gaseous Ta(NEt2)3 (name: tris(diethylamido)tantalum) was studied in ωB97M-V//ωB97X-D3(BJ), where its Ta 5d share of the orbital emptied by vertical ionization equals 65 %, its Ta 6s share of the orbital emptied by vertical ionization equals 30 % and its root-mean-square radius of the orbital emptied by vertical ionization equals 1.7 Å.

Within ωB97M-V//ωB97X-D3(BJ), gaseous TaMe4 (name: tetramethyltantalum) (remark: a structure keeps a stray imaginary mode) is found to have a Ta 5d share of the orbital emptied by vertical ionization of 85 %, a H 1s share of the orbital emptied by vertical ionization of 10 % and a root-mean-square radius of the orbital emptied by vertical ionization of 1.5 Å.

Within ωB97M-V//ωB97X-D3(BJ), gaseous Ta(O)H2 (name: dihydridooxotantalum) is found to have a Ta 5d share of the orbital emptied by vertical ionization of 72 %, a Ta 6s share of the orbital emptied by vertical ionization of 21 %, a share of the orbital emptied by vertical ionization that lies outside the free atoms' occupied shells of 6 % and a root-mean-square radius of the orbital emptied by vertical ionization of 1.4 Å.

gaseous TaCl3(NMe2) (name: trichloro(dimethylamido)tantalum) was studied in ωB97M-V//ωB97X-D3(BJ), where its Ta 5d share of the orbital emptied by vertical ionization equals 72 %, its Cl 3p share of the orbital emptied by vertical ionization equals 18 %, its share of the orbital emptied by vertical ionization that lies outside the free atoms' occupied shells equals 5 % and its root-mean-square radius of the orbital emptied by vertical ionization equals 1.6 Å.

Within ωB97M-V//ωB97X-D3(BJ), gaseous TaCl2(OEt) (name: dichloro(ethoxo)tantalum) (remark: spin-contaminated) is found to have a Ta 5d share of the orbital emptied by vertical ionization of 67 %, a Ta 6s share of the orbital emptied by vertical ionization of 29 % and a root-mean-square radius of the orbital emptied by vertical ionization of 1.5 Å.

gaseous TaF3Cl (name: chlorotrifluorotantalum) was studied in ωB97M-V//ωB97X-D3(BJ), where its Ta 5d share of the orbital emptied by vertical ionization equals 63 %, its Ta 6s share of the orbital emptied by vertical ionization equals 16 %, its F 2p share of the orbital emptied by vertical ionization equals 10 %, its Cl 3p share of the orbital emptied by vertical ionization equals 6 %, its share of the orbital emptied by vertical ionization that lies outside the free atoms' occupied shells equals 5 % and its root-mean-square radius of the orbital emptied by vertical ionization equals 1.5 Å.